Computed values

β-Si3N4(0001) surface with 6.0 OH and 6.0 NH groups per nm², N atom (in C16H40N4Ta, which has no bond to the surface; bonded to C and Ta) of reacted Ta(NtBu)(NEt2)3 (turned into C16H40N4Ta (with H from the slab, with no bond to the surface)), at a coverage of 0.67/nm²; HSE06 ΔSCF on r²SCAN+rVV10 geometries (remark: not checked against measurements; the surface is metastable, as it has a lower form; other products may be lower); core-level N 1s binding-energy shift (relative to N bonded to C and Ta in gaseous Ta(NtBu)(NEt2)3): 1.32 eV
amorphous HfO2 surface with OH at an areal density of 6.7 nm⁻², N atom (in C4H12HfN2; bonded to 2 C and Hf) of the adsorbed product of the step O-H* + O-Hf(NMe2)3* → (O)2Hf(NMe2)2* + HNMe2 (earlier: Hf(NMe2)4 binds at O-H and loses NMe2 as HNMe2), at a coverage of 0.84/nm²; r²SCAN ΔSCF on r²SCAN+rVV10 geometries (remark: not checked against measurements; one small patch, and a learned potential made the glass; the product may have lower forms); N 1s binding energy minus that of N bonded to 2 C and one Hf in Hf(NMe2)4 gas: -0.91 eV; initial-state contribution to ΔCEBE(N 1s) w.r.t. N bonded to 2 C and Hf in an isolated Hf(NMe2)4 molecule: -0.04 eV; final-state relaxation part of the N 1s chemical shift relative to N bonded to 2 C and one Hf in an isolated Hf(NMe2)4 molecule: -0.87 eV
AlN(10-10), with one F on each top Al and one H on each top N, N atom (bonded to 2 C and Hf, and to Al of the surface) of intact adsorbed Hf(NMe2)4, at a coverage of 1.08/nm²; HSE06 ΔSCF on r²SCAN+rVV10 geometries (remark: not checked against measurements); N 1s binding energy minus that of N bonded to 2 C and one Hf in Hf(NMe2)4 gas: 1.16 eV
α-cristobalite SiO2(101) surface with 4.9 single silanol groups per nm², N atom (in C8H21HfN2S; bonded to 2 C and Hf; one of 2 alike) of the adsorbed product of the step O-Hf(NEt2)3* + H2S → O-Hf(NEt2)2(SH)* + HNEt2 (earlier: Hf(NEt2)4 binds at O-H and loses NEt2 as HNEt2), at a coverage of 0.61/nm²; r²SCAN ΔSCF on r²SCAN+rVV10 geometries (remark: not checked against measurements; the product may have lower forms); N 1s core-level shift (CLS) vs. N bonded to 2 C and Hf in gas-phase TDEAH: 0.04 eV; initial-state part of the N 1s shift (relative to N bonded to 2 C and Hf in gaseous Hf(NEt2)4): 0.59 eV; final-state (screening) part of the N 1s shift (relative to N bonded to 2 C and Hf in gaseous Hf(NEt2)4): -0.55 eV
hydroxylated anatase TiO2(001) surface (4.7 terminal OH/nm²), N atom (bonded to 3 C; one of 2 alike) of intact adsorbed 1,3-dimethylimidazol-2-ylidene, at a coverage of 0.78/nm²; r²SCAN ΔSCF on r²SCAN+rVV10 geometries (remark: not checked against measurements; the real surface's full reconstruction is left out; at best metastable, as a reacted form is lower); N 1s binding energy shift with respect to the N atom bonded to 3 C in IMe vapour: 0.61 eV; initial-state part of the N 1s shift (relative to N bonded to 3 C in gaseous IMe): 1.88 eV; final-state (screening) part of the N 1s shift (relative to N bonded to 3 C in gaseous IMe): -1.27 eV
bare Ge(100), with buckled dimers (p(2×2)), N atom (bonded to 2 N) of intact adsorbed benzotriazole, coverage 0.78 per nm²; r²SCAN ΔSCF on r²SCAN+rVV10 geometries (remark: not checked against measurements; less sure, as electrons probably drifted into a level that the hole pulls down); core-level N 1s binding-energy shift (relative to N bonded to 2 N in gaseous benzotriazole): -0.99 eV; final-state (screening) part of the N 1s shift (relative to N bonded to 2 N in gaseous benzotriazole): -2.87 eV
Ru(0001) with a quarter monolayer of atomic oxygen adsorbed at hcp hollows in a (2×2) arrangement, N atom (bonded to 2 C and Mo, and to Ru of the surface; one of 2 alike) of intact adsorbed Mo(NtBu)2(NMe2)2, at a coverage of 0.57/nm²; RPBE ΔSCF on r²SCAN+rVV10 geometries (remark: not checked against measurements); core-level N 1s binding-energy shift (relative to N bonded to 2 C and Mo in gaseous Mo(NtBu)2(NMe2)2, after adding the adsorbate-free surface's work function): 0.06 eV
bare Si(100) p(2×2) surface with tilted dimers, N atom (bonded to 2 C and Ta; one of 3 alike) of intact adsorbed Ta(NMe2)5, at a coverage of 0.85/nm²; HSE06 ΔSCF on r²SCAN+rVV10 geometries (remark: not checked against measurements; partly dissociated, with a bond stretched by over 18%; at best metastable, as a reacted form is lower; less sure, as electrons probably drifted into a level that the hole pulls down); N 1s core-level shift vs. N bonded to 2 C and Ta in gas-phase Ta(NMe2)5, averaged over 5 such atoms: 2.02 eV
bare Cu(111) slab, N atom (bonded to 2 C and P; one of 3 alike) of intact adsorbed P(NMe2)3, at a coverage of 1.14/nm²; r²SCAN ΔSCF on r²SCAN+rVV10 geometries (remark: not checked against measurements; the hole is probably overscreened in this small cell); core-level N 1s binding-energy shift (relative to N bonded to 2 C and P in gaseous P(NMe2)3, after adding the adsorbate-free surface's work function): 0.34 eV; final-state (screening) part of the N 1s shift (relative to N bonded to 2 C and P in gaseous P(NMe2)3, after adding the adsorbate-free surface's work function): -1.73 eV
4H-silicon carbide (space group No. 186), nitrogen interstitial neighboring a sulfur-for-carbon substitution, 4H polytype, charge +1, on the C site with 4 Si at 1.88 to 1.90 Å, atom: N with 1 C at 1.43 Å and 2 Si at 1.64 to 1.90 Å, part of the defect; PBEsol ΔSCF on r²SCAN geometries (remark: such values missed their lab check); N 1s core-level shift with respect to N_C in the +1 charge state: -1.96 eV
cubic yttrium oxide (space group No. 206), nitrogen-for-oxygen substitution neighboring an aluminum-for-yttrium substitution, charge +3, on the Y site with 6 O at 2.25 to 2.33 Å, atom: N with 2 O at 1.48 to 1.51 Å, 1 Al at 1.91 Å and 2 Y at 2.65 to 2.88 Å, part of the defect; PBEsol ΔSCF on r²SCAN geometries (remark: such values missed their lab check); N 1s core-level shift with respect to N_O in the -1 charge state: 7.16 eV
NiSi(010) (clean surface, Pnma indexing, b = shortest axis), N atom (in C6H18N3Si; bonded to 2 C and Si; N-C 1.45 Å, N-Si 1.72 Å) of reacted SiH(NMe2)3 (split into C6H18N3Si (on Si) and H (on Ni)), at a coverage of 0.89/nm²; PBEsol ΔSCF on r²SCAN+rVV10 geometries (remark: not checked against measurements; the thin slab distorts; the surface is metastable, as it has a lower form; other products may be lower; the hole is probably overscreened in this small cell); chemical shift ΔE_b of the N 1s core level, vacuum-referenced by adding the adsorbate-free surface's work function, relative to N bound to 2 C and Si in an isolated HSi(NMe2)3 molecule: 0.12 eV
C-type (bixbyite) In2O3(111) without adsorbates, N atom (bonded to 2 H and C, and to In of the surface; donating an H bond to O) of intact adsorbed aniline, at a coverage of 0.56/nm²; PBEsol ΔSCF on r²SCAN+rVV10 geometries (remark: not checked against measurements); shift in nitrogen 1s binding energy from that of nitrogen bonded to 2 H and C in gaseous aniline: 0.08 eV
bare Ir(111) slab, N atom (bonded to 2 C and Al) of intact adsorbed Al(NMe2)3, at a coverage of 0.98/nm²; r²SCAN ΔSCF on r²SCAN+rVV10 geometries (remark: not checked against measurements); core-level N 1s binding-energy shift (relative to N bonded to 2 C and Al in gaseous Al(NMe2)3, after adding the adsorbate-free surface's work function): -0.84 eV; initial-state part of the N 1s shift (relative to N bonded to 2 C and Al in gaseous Al(NMe2)3, after adding the adsorbate-free surface's work function): 0.93 eV; final-state (screening) part of the N 1s shift (relative to N bonded to 2 C and Al in gaseous Al(NMe2)3, after adding the adsorbate-free surface's work function): -1.77 eV
Si3N4 on the polar faces of Al0.25Ga0.75N, N atom (bonded to 4 Ga at 1.93 to 1.97 Å; 2.3 Å from the defect's centre; 3.8 Å into the Al0.25Ga0.75N from the interface at the metal face (0001) of Al0.25Ga0.75N) at interstitial H (charge -1; 5.1 Å into the Al0.25Ga0.75N from the interface at the metal face (0001) of Al0.25Ga0.75N) in a stack; PBEsol ΔSCF on HSE06 geometries (remark: atoms' shifts narrowly missed their lab check; one small model of the interface); N 1s core-level shift relative to the mean binding energy inside defect-free Al0.25Ga0.75N: -0.48 eV; initial-state part of ΔE_B(N 1s) w.r.t. the mean E_B of interior sites in Al0.25Ga0.75N with the defect absent: -0.29 eV; final-state contribution to the N 1s binding-energy shift relative to the mean line inside defect-free Al0.25Ga0.75N: -0.19 eV
bare α-Al2O3(0001), N atom (bonded to 2 C and Ta, and to Al of the surface; N-C 1.49 Å, N-Ta 2.22 Å, N-surface Al 1.99 Å) of intact adsorbed Ta(NMe2)5, coverage 0.73 per nm²; HSE06 ΔSCF on r²SCAN+rVV10 geometries (remark: not checked against measurements; partly dissociated, with a bond stretched by over 18%; at best metastable, as a reacted form is lower); N 1s core-level shift vs. N bonded to 2 C and Ta in gas-phase Ta(NMe2)5, averaged over 5 such atoms: 1.44 eV
wurtzite GaN (space group P63mc), Zn on Ga's site next to a vacancy of N, charge 0, atom: N with 3 Ga at 1.91 to 1.94 Å and 1 Zn at 1.97 Å, 2.0 Å from the defect; PBEsol ΔSCF on r²SCAN geometries (remark: such values missed their lab check); N 1s BE shift vs. pristine crystal: -0.32 eV